DFT (r2SCAN) predicts that Sm$_2$SiO$_5$ (C2/c, no. 15) (remark: 4f moments left out) has a magnetization M of 0.00 Bohr magnetons per atom.

DFT (r2SCAN) predicts that YMnGeO5 (C2/c) has a cell volume per atom of 11.9 Å³/atom.

DFT-PBEsol predicts that NbCr$_2$C$_2$ (niobium chromium carbide) (P$\bar{3}$m1, no. 164) has a ρ of 7.26 g/cm3, a formation energy with respect to competing phases of 118 meV per atom and an electronic DOS g(E$_F$) of 0.93 per eV per atom.

DFT (r2SCAN) gives Cs$_2$HgPb intermetallic (Cmcm, no. 63) a ρ of 5.83 g/cm3, a formation energy with respect to competing phases of -3 meV per atom and an atomization energy per atom of 1.49 eV/atom.

DFT (r2SCAN) predicts that In$_2$WN$_4$ (indium tungsten nitride) (P4$_1$22, no. 91) (no spin) has a calculated VBM–CBM gap of 0.57 eV.

DFT (r2SCAN) predicts that LiCo$_4$Mn$_5$Si$_{10}$N$_{20}$ (I$\bar{4}$, no. 82) has a ρ of 4.37 g/cm3, a formation energy with respect to competing phases of 38 meV per atom, an atomization energy per atom of 5.39 eV/atom and an electronic DOS g(E$_F$) of 0.25 per eV per atom.

DFT (r2SCAN) predicts that SrZnTi$_2$N$_4$ (strontium zinc titanium nitride) (P2$_1$3, no. 198) has a cell volume per atom of 14.2 Å³/atom.

DFT (r2SCAN) predicts that Ba$_2$Ag$_4$O$_3$ (barium silver oxide) (Cmcm, no. 63) has a ρ of 6.95 g/cm3, a formation energy with respect to competing phases of 177 meV per atom, an atomization energy per atom of 3.86 eV/atom and an electronic DOS g(E$_F$) of 0.21 per eV per atom.

DFT (r2SCAN) predicts that Cu$_4$MoO$_5$ (copper molybdenum oxide) (P4$_2$nm, no. 102) has a magnetization M of 0.00 Bohr magnetons per atom.

DFT (r2SCAN) gives ThTi$_6$N$_2$ (thorium titanium nitride) (P1, no. 1) a ρ of 6.50 g/cm3, a formation energy with respect to competing phases of 47 meV per atom, an atomization energy per atom of 5.77 eV/atom and an electronic DOS g(E$_F$) of 0.66 per eV per atom.

the RPA on formation and cohesion (on r2SCAN's orbitals) predicts that rock-salt SnSe has a cohesive energy E$_{coh}$ from ACFDT-RPA of 3.27 eV/atom. Experimentally, SnSe (Pnma) has a cohesive energy of 619 kJ/mol (heats of formation).

DFT (r2SCAN) predicts that MnMo$_3$N$_2$ (manganese molybdenum nitride) (Imm2, no. 44) has a ΔE$_f$ of -0.32 eV/atom.

r2SCAN+rVV10 predicts that AgSb$_3$Te$_2$ (P$\bar{3}$m1, no. 164) has a magnetization M of 0.00 Bohr magnetons per atom.

r2SCAN+rVV10 predicts that NbNi3Se5 (C2/m) has a ΔE$_f$ of -0.53 eV/atom.

r2SCAN+U predicts that the (201) surface plane of α-Mn$_2$GeO$_4$ (remark: may be polar) has a specific surface energy of 0.98 J m⁻².

DFT (r2SCAN) predicts that Cu$_5$AuSnGe (copper gold tin germanide) (Pmm2, no. 25) has a cell volume per atom of 14.1 Å³/atom.